{"formula": "hydroxylated (1̄11) surface of monoclinic HfO₂ with 2.3 terminal and 2.3 bridging OH groups per nm²", "case": "surface Hf atom (bonded to 6 O, and to N of the adsorbate; 1.8 Å below the adsorbate-free surface's top heavy atom; one of 2 alike) beside the adsorbed product of the step O-Hf(C5H5)(NMe2)2* + O → O-Hf(C5H5)(NMe2)(NMeCH2)* + OH (earlier: HfCp(NMe2)3 binds at O-H and loses NMe2 as HNMe2), at a coverage of 0.76/nm²", "xc": "r²SCAN+rVV10", "remark": "the product may have lower forms", "min. Hf-O bond distance [angstrom]": 2.07, "max. Hf-O bond distance [angstrom]": 2.25, "Hf–N bond length to the adsorbate [angstrom]": 2.37}